DFT results

* InP (F-43m), recoiling In atom, bonded to 4 P, 144-atom cell at 0 K, kicked about 3° off [-1-1-1], 68° from pointing at a bonded neighbour, on a line that passes 2.2 Å from the P atom 4.4 Å ahead: r2SCAN molecular dynamics (remark: not checked against measurements; may be off, as a trajectory didn't conserve energy well) threshold displacement energy (for any lasting damage) 10.4 eV, threshold displacement energy (for a Frenkel pair, not necessarily of the struck atom) 10.4 eV
* the aqueous cleavage of the Hf-O bond of Hf(OH)3-OZr(OH)3 (a cluster model of doped or mixed HfO2) by HF2⁻, 3 further explicit waters, etchant at 1 mol/L, a path on which the metal first binds the new group: r2SCAN-D4/SMD//B3LYP-D4 (remark: this method missed its lab check; the change with temperature is unreliable; the metal has fewer neighbors than in many solids, so may react far more easily than its film; the metal may hold too few waters; ωB97M-V's barriers on metals are below measured ones; forms with a further bridge, which can be much lower, were left out) log10 of the Eyring rate per bond in s⁻¹ (80 °C, 1 mol/L of etchant) 5.5
* zinc-blende GaAs (F-43m), N on As's site next to Sn on Ga's site, charge 0, spin 1/2, about C3v symmetry, nucleus: Ga with 1 N at 2.03 Å and 3 As at 2.47 to 2.52 Å, 2.03 Å from the atom with the most spin, mean of 3 alike: HSE06 (remark: the isotropic part lacks core polarization) isotropic ⁶⁹Ga hyperfine coupling a 30.0 MHz, axial ⁶⁹Ga hyperfine coupling b (A∥ = a + 2b) 3.54 MHz
* unmodified rhenium (0001), ordered monolayer of the phosphonic acid C10H6F17O3P (R-PO(OH)2 → RPO3H* + ½ H2, R = 1H,1H,2H,2H-perfluorodecyl): r2SCAN+rVV10 on rev-vdW-DF2 geometries (remark: not checked against measurements; a small difference, which magnifies errors) reaction energy per added molecule (on going from 2.54 to 3.05 per nm², negative if favourable) -4.1 eV, reaction energy per added molecule (on going from 3.05 to 3.81 per nm², negative if favourable) -3.8 eV
* amorphous In-Zn-O with In:Zn = 5:1, O atom (bonded to 2 In and 2 Zn; 3.49 Å from the defect) at interstitial H (charge +1; as a hydroxyl; nearest metals Zn at 2.3 Å, Zn at 2.3 Å, In at 2.5 Å, In at 2.6 Å and In at 2.7 Å): HSE06 on r2SCAN geometries (remark: such values missed their lab check; a learned potential made the glass) quadrupole coupling C_Q of ¹⁷O 4.04 MHz
* amorphous In-Zn oxide (In:Zn = 2:1), O atom (neighbours In at 2.04 Å (which has 4 O), In at 2.10 Å (5 O), In at 2.34 Å (5 O), In at 2.47 Å (6 O); 2.39 Å from the defect) at an O vacancy (charge +2; the missing O was bonded to 3 In and 1 Zn; nearest metals In at 2.3 Å, In at 2.3 Å, In at 2.6 Å, Zn at 2.7 Å and In at 3.3 Å): LAK on r2SCAN geometries (remark: such values missed their lab check; a learned potential made the glass; includes a lasting rearrangement of the glass) quadrupole coupling C_Q of ¹⁷O -1.91 MHz, field-gradient asymmetry η 0.17
* SiO2(0001) (α-quartz, 9.7 geminal silanols/nm²), C atom (in C6H20AlN3; bonded to 3 H and N; C-N 1.45 Å) of reacted Al(NMe2)3 (turned into C6H20AlN3 (with H2 from the slab, on O)), θ = 0.70 nm⁻²: HSE06 ΔSCF on r2SCAN+rVV10 geometries (remark: not checked against measurements; other products may be lower) core-level C 1s binding-energy shift (relative to C bonded to 3 H and N in gaseous Al(NMe2)3) 0.15 eV
* Ru(0001) slab with H adatoms in threefold fcc sites at full monolayer coverage, C atom (in a molecule with no bond to the surface; bonded to 3 H and Al; one of 2 alike) of intact adsorbed AlMe2(OiPr), θ = 0.99 nm⁻²: r2SCAN ΔSCF on r2SCAN+rVV10 geometries (remark: not checked against measurements; at best metastable, as a reacted form is lower) core-level C 1s binding-energy shift (relative to C bonded to 3 H and Al in gaseous AlMe2(OiPr), after adding the adsorbate-free surface's work function) -1.65 eV, initial-state part of the C 1s shift (relative to C bonded to 3 H and Al in gaseous AlMe2(OiPr), after adding the adsorbate-free surface's work function) -0.04 eV, final-state (screening) part of the C 1s shift (relative to C bonded to 3 H and Al in gaseous AlMe2(OiPr), after adding the adsorbate-free surface's work function) -1.61 eV